Simulation summary

unsupported 6-cation-layer HfO2 (110) slab cleaved from the tetragonal P42/nmc phase, indexed on a 3.6 × 3.6 × 5.2 Å cell, with 2 × (O replaced by NH) on each face per 26 Å² cell
functional: r²SCAN+rVV10
remark: not checked against measurements; it may have no barrier to the lower form; sensitive to the arrangement of H; only metastable
unsigned vacuum potential jump ΔV_vac between opposite faces: 0.00 eV

a free-standing (100) film of 6 cation layers cut from antipolar orthorhombic (Pbca) ZrO2, indexed on a 10.1 × 5.3 × 5.1 Å cell, with 2 H2O taken up on each face per 27 Å² cell
functional: r²SCAN on r²SCAN+rVV10 geometries
remark: not checked against measurements; sensitive to the arrangement of H
unsigned vacuum potential jump ΔV_vac between opposite faces: 0.00 eV